Calculated properties

* SiHF* → SiF* + H* on Ir(100): r2SCAN+rVV10//rev-vdW-DF2 (remark: not checked against measurements) energy of reaction with all species adsorbed separately -1.87 eV
* amorphous Ga-Zn oxide (Ga:Zn = 1:5), Zn atom (with a share of the trapped electrons; neighbours O at 1.89, 1.97 and 2.18 Å; nearest metal Zn at 2.40 Å; 2.2 Å from the defect) at an O vacancy holding one H (charge -1; as H on metal; the missing O was bonded to 1 Ga and 3 Zn; nearest metals Zn at 1.6 Å, Zn at 2.2 Å, Zn at 2.2 Å, Ga at 2.3 Å and Zn at 3.3 Å): r2SCAN ΔSCF (remark: not checked against measurements; a learned potential made the glass; it may ionize in a larger cell; metals trap two of the electrons, and in HSE06 such forms are almost never as stable as charge +1; without the cell's charged background, about 0.2 eV higher per unit of positive charge) Zn 2p XPS binding energy shift vs. the mean over Zn atoms in the defect-free film -0.27 eV